DFT results

An O atom (bonded to 3 In and 1 Zn; 3.88 Å from the defect) at interstitial H (charge +1; as a hydroxyl; nearest metals Zn at 2.3 Å, In at 2.6 Å, Ga at 2.6 Å, Zn at 2.7 Å and In at 3.0 Å) in amorphous InGaZnO4 generated with a cooling rate of 270 K/ps was studied in r²SCAN (remark: such values missed their lab check; a learned potential made the glass), where its quadrupole coupling C_Q of ¹⁷O equals 3.14 MHz and its field-gradient asymmetry η equals 0.88.